Calculated properties

We ran PET-OMat-S (machine-learned potential) on Co₆Pt₂SiGe₃ (P3m1, #156) and found that its volume is 12.7 Å³/atom.
When Cs₂Sr₂AsSb (P4mm, #99) is calculated with GGA-PBEsol, the volume is 43.1 Å³/atom.